DFT results

According to LDA, BaSrHf2O6 (#38) (biaxially strained by +2% in the (001) plane) has a longest distance from Sr to its first shell of neighbours of 2.950 Å and a strain normal to the (001) plane of -1.381 %. At the PBEsol level, ZnAl (#221) shows a density of states within about 0.2 eV of the Fermi level of 0.357 states/eV per atom and a mean Fermi velocity of 16.69 10⁵ m/s. According to PET-OMat-S (machine-learned potential), CoHfF6 (#225) has a longitudinal speed of sound in a polycrystal of 5.301 km/s, a transverse speed of sound in a polycrystal of 2.699 km/s and an elastic Debye temperature of 352.9 K. According to MACE-MPA-0 (machine-learned potential), Ga3NAs2 (P3m1) (+0.5% uniaxial strain along [0001]) has a volume of 19.6 Å³ per atom. At the optB88-vdW level, Mo3WS8 (#44) (biaxially strained by +2% in the (010) plane) shows a theoretical smallest direct gap of 1.164 eV. According to PBE, InAlN2 (#156) (ε_[0001] = +3%, uniaxial) has a volume of 13.5 Å³ per atom. At the r²SCAN level, VSnAs2Cl2 (P2/m) (at 2 GPa) shows a magnetic moment of 0.24 μB per atom. At the LDA level, RuRh (C2) (-0.5% biaxial strain in the (010) plane) shows a density of states within about 0.2 eV of the Fermi level of 0.945 states/eV per atom.